| Crystal | Space group | Method | Bulk modulus [GPa] |
|---|---|---|---|
| Rb2SiTeO6 | #163 | r2SCAN+rVV10 | 83 |